[r2SCAN, for the best-conducting or the mean polarisation] Ca3LaTa4C2N6 (R-3m) (remark: above a zero of ε1 at 1.45 eV that is too damped to count): first plasmon energy Ep (best-conducting or mean polarisation) = 14.47 eV
[r2SCAN, for the best-conducting or the mean polarisation] CuSeS (P2_13): first plasmon energy Ep (best-conducting or mean polarisation) = 1.74 eV
[r2SCAN, for the best-conducting or the mean polarisation] Ca5Bi2O5 (P4/mmm): first plasmon energy Ep (best-conducting or mean polarisation) = 3.29 eV
[r2SCAN, for the best-conducting or the mean polarisation] CuGa2 (Fm-3m) (remark: above a zero of ε1 at 1.96 eV that is too damped to count): first plasmon energy Ep (best-conducting or mean polarisation) = 14.56 eV
[r2SCAN, for the best-conducting or the mean polarisation] Pt2GaAl2Ge (Pnma) (remark: above a zero of ε1 at 2.67 eV that is too damped to count): first plasmon energy Ep (best-conducting or mean polarisation) = 16.88 eV
[r2SCAN, for the best-conducting or the mean polarisation] CaTa6O12 (Imm2) (remark: above a zero of ε1 at 0.90 eV that is too damped to count): first plasmon energy Ep (best-conducting or mean polarisation) = 12.71 eV
[r2SCAN, for the best-conducting or the mean polarisation] Ho2Ni3Si5 (Ibam) (remark: above a zero of ε1 at 1.66 eV that is too damped to count): first plasmon energy Ep (best-conducting or mean polarisation) = 18.24 eV
[r2SCAN, for the best-conducting or the mean polarisation] NaCaSi4 (R-3m) (remark: above a zero of ε1 at 1.02 eV that is too damped to count): first plasmon energy Ep (best-conducting or mean polarisation) = 14.23 eV
[r2SCAN+rVV10, for the best-conducting or the mean polarisation] BaMgSnBi (I4/mmm) (remark: above a zero of ε1 at 1.66 eV that is too damped to count): first plasmon energy Ep (best-conducting or mean polarisation) = 10.98 eV
[r2SCAN, for the best-conducting or the mean polarisation] Na2Ca2Bi3 (I2_13) (remark: above a zero of ε1 at 0.11 eV that is too damped to count): first plasmon energy Ep (best-conducting or mean polarisation) = 10.07 eV
[r2SCAN+rVV10, for the best-conducting or the mean polarisation] Th2CBr2 (R-3m) (remark: above a zero of ε1 at 0.25 eV that is too damped to count): first plasmon energy Ep (best-conducting or mean polarisation) = 11.09 eV
[r2SCAN, for the best-conducting or the mean polarisation] Sc2Ta2C3N (R-3m) (remark: above a zero of ε1 at 1.68 eV that is too damped to count): first plasmon energy Ep (best-conducting or mean polarisation) = 17.24 eV